{"compound": "Sr3Hf3HO8", "space_group": "P1, #1", "system": "near configuration", "method": "HSE06", "remark": "doubtful: it includes the strain energy of another functional's geometry", "energy of the pair relative to the two isolated defects [eV]": -1.393}
{"compound": "SiTe2", "system": "neutral vacant Si site (VSi) in a sheet, 24-site supercell", "method": "r2SCAN", "IP [eV]": 5.1}
{"compound": "LaYO3", "space_group": "P6/mmm, #191", "system": "(10-11) facet, d_slab = 4.0 Å", "method": "HSE12", "remark": "doubtful: it includes the strain energy of another functional's geometry", "surface energy γ [J m⁻²]": 0.7}
{"compound": "bcc Nb", "system": "substitutional Ru impurity (RuNb), on 1 of 32 sublattice sites", "method": "WC", "density of states N(E) averaged over approximately E_F ± 0.4 eV [states/eV per atom]": 1.332}
{"compound": "ScHfCo2", "space_group": "P4/mmm", "system": "(110) surface, 4.4 Å film", "method": "HISS", "remark": "doubtful: it includes the strain energy of another functional's geometry", "surface energy γ [J m⁻²]": 2.2}
{"compound": "Ba3CaSr4Cd8", "space_group": "R3m, #160", "method": "SOGGA11", "remark": "doubtful: it includes the strain energy of another functional's geometry", "ΔH_mix relative to BaSrCd2 (R3m) and CaSrCd2 (R3m) [meV atom⁻¹]": 5.005}
{"compound": "HfNiGe2", "space_group": "P4/nmm, #129", "system": "(100) facet, d_slab = 7.6 Å", "method": "PBEsol", "density of states N(E) averaged over approximately E_F ± 0.2 eV [states/eV per atom]": 0.649}
{"compound": "Pt5S8Se2", "space_group": "P-3m1", "system": "Sb substituting for Se, 1 in 6", "method": "rVV10", "substitutional energy [eV]": 0.6}